Simulation summary

formula	symmetry	system	method	remark	result
monoclinic ordered CdS0.5Te0.25Se0.25	Pm	2:2 superlattice	DFT-PBEsol	-	ΔEf -0.5 eV/atom
monoclinic TiTaMo2	C2/m	-	MACE-MPA-0 (machine-learned potential)	-	ΔEf -0.1 eV/atom
tetragonal ordered Ta0.5Nb0.5SF2	P4/mmm	1:1 superlattice	DFT-PBE	doubtful: it includes the strain energy of another functional's geometry	ΔEf -2.0 eV/atom
ScSbSeTe2	-	sheet, two layers, turned 180°, Se over a deeper Te	PBE+D3(BJ)	doubtful	ionization potential (IP) 5.6 eV
tetragonal ScGaAlN3	I4mm	-	DFT-PBE	doubtful: it includes the strain energy of another functional's geometry	ΔEf -1.0 eV/atom
trigonal IrPt2Cu3	P3m1	-	AM05	doubtful: it includes the strain energy of another functional's geometry	ΔEf 0.0 eV/atom
CsSnBrCl2 perovskite	P4/mmm	-	DFT-PBE	-	volume 37 Å^3/atom
TiMoSe2S2	P3m1	4 + 4 superlattice	GFN1-xTB (tight binding)	doubtful: it relaxed to a cell whose proportions differ from the given one's by over 8%	volume 19 Å^3/atom
hexagonal Co2AgPd	P-6m2	3:3 superlattice	EAM (force field)	-	volume 14 Å^3/atom
orthorhombic NbCoPtAl	Pmmm	-	DFT-PBEsol	-	ΔEf -0.4 eV/atom
tetragonal ordered Hf0.5Ti0.5O2	P-42_1m	2:2 superlattice	MACE-MPA-0 (machine-learned potential)	-	volume 12 Å^3/atom
PbSnSSe	P4/mmm	-	DFT (r2SCAN)	-	ΔEf -0.5 eV/atom